DFT results

compound & symmetry & functional & result \\
\hline
RuCo$_3$Ag & R3m, #160 & MS1 & mean density of states in a window of roughly ±0.2 eV centred on E$_F$ 0.871 states/eV per atom; spin polarisation of the electronic states near the Fermi level -19.83 %; largest single-site spin moment (m$_{max}$) 1.834 Bohr magnetons \\
LaSeCl & Pnma, #62 & DFT (r2SCAN) & formation energy -2.56 eV/atom \\